Simulation summary

a-InGaZnO (In:Ga:Zn = 2:3:1), In atom (bonded to 6 O; to 5 O without the defect; 3.92 Å from the defect) at an O vacancy holding one H (charge -1; as H on metal; the missing O was bonded to 1 In, 2 Ga and 1 Zn; nearest metals Ga at 1.6 Å, Ga at 1.8 Å, Zn at 2.5 Å, In at 2.8 Å and Ga at 3.3 Å); r2SCAN meta-GGA (remark: not checked against measurements; a learned potential made the glass; metals trap two of the electrons, and in HSE06 such forms are almost never as stable as charge +1; without the cell's charged background, about 0.2 eV higher per unit of positive charge; with the core hole its sign may differ); initial-state In 1s core-level binding energy shift relative to the In average in the defect-free film -0.04 eV; initial-state ΔBE(In 1s) vs. the same atom without the defect -0.21 eV
amorphous InGaZnO4, In atom (with a share of the trapped electrons; neighbours O at 2.23, 2.23, 2.25 and 2.41 Å; nearest metal In at 2.98 Å; 1.84 Å from the defect) at an O vacancy holding one H (charge -1; as H on metal; the missing O was bonded to 3 In; nearest metals In at 1.7 Å, In at 1.8 Å, In at 2.2 Å, Zn at 3.1 Å and In at 3.2 Å); r2SCAN meta-GGA (remark: not checked against measurements; a learned potential made the glass; it may ionize in a larger cell; metals trap two of the electrons, and in HSE06 such forms are almost never as stable as charge +1; without the cell's charged background, about 0.2 eV higher per unit of positive charge; with the core hole its sign may differ); initial-state In 1s core-level binding energy shift relative to the In average in the defect-free film 0.15 eV; initial-state ΔBE(In 1s) vs. the same atom without the defect -0.10 eV